Simulation summary

La3C3Cl2 (P21/c), (102) surface, ending in La over LaC2Cl / DFT-r2SCAN / outward relaxation of surface La atoms relative to the slab center -0.05 Å
Sc4ZrN5 (Immm), (010) surface, ending in Sc4ZrN5 over Sc4ZrN5 / DFT-r2SCAN / outward relaxation of surface N atoms relative to the slab center -0.03 Å / outward relaxation of surface Sc atoms relative to the slab center -0.07 Å / outward relaxation of surface Zr atoms relative to the slab center -0.12 Å
Mg5Se4S (Immm, No. 71), (010) facet, Mg5Se4S termination above Mg5Se4S / DFT-r2SCAN / outward relaxation of surface Mg atoms relative to the slab center -0.14 Å / outward relaxation of surface Se atoms relative to the slab center 0.11 Å / outward relaxation of surface S atoms relative to the slab center -0.02 Å
SmRuSi (P4/nmm, No. 129), (001) facet, Sm termination above Si / DFT-r2SCAN / outward relaxation of surface Sm atoms relative to the slab center -0.07 Å
Mo3S3I (R-3), (11-20) surface, ending in S over MoS / DFT-r2SCAN / outward relaxation of surface S atoms relative to the slab center -0.01 Å
LaCoAsN (P4/nmm, No. 129), (100) facet, LaCoAsN termination above LaCoAsN / DFT-r2SCAN / outward relaxation of surface La atoms relative to the slab center -0.23 Å / outward relaxation of surface Co atoms relative to the slab center -0.16 Å / outward relaxation of surface As atoms relative to the slab center 0.19 Å / outward relaxation of surface N atoms relative to the slab center -0.27 Å
LaCu (Pnma), (001) surface, ending in LaCu over LaCu / DFT-r2SCAN / outward relaxation of surface Cu atoms relative to the slab center -0.24 Å / outward relaxation of surface La atoms relative to the slab center 0.22 Å
CuSb6O8(SO4)2 (P-1, No. 2), (01-1) facet, O termination above OS / r²SCAN+rVV10 / outward relaxation of surface O atoms relative to the slab center -0.18 Å